Computed values

Crystal, System, Functional, Remark, E_vac − E_VBM [eV]
LiBiBr4, sheet, HSE06, -, 7.58
BiSbTe3, nanosheet, PBEsol+D3(BJ), -, 4.97
HfZrS2Se2, "sheet, +3% biaxial strain in its plane", PBEsol, -, 6.13
TiSSe, nanosheet, LDA, doubtful, 6.38
SnS2, nanosheet, LDA, -, 6.88
Al6Se5S, nanosheet, HSE06@PBE, -, 6.31
ordered W0.5Mo0.5S1.25Se0.75, nanosheet, rSCAN, doubtful, 5.73
BiAsSe2Te, nanosheet, r²SCAN, doubtful, 6.09
ordered Mg0.5Cd0.5I2, nanosheet, PBE0, -, 7.28
ZnSnBr6, "nanosheet, ε_biax = +2% in plane", RPBE+D3, -, 7.13
SbOBr, "nanosheet, lattice fixed to that of VOBr", r²SCAN, -, 6.49
ZrNBr, nanosheet, HSE06@PBE, -, 7.11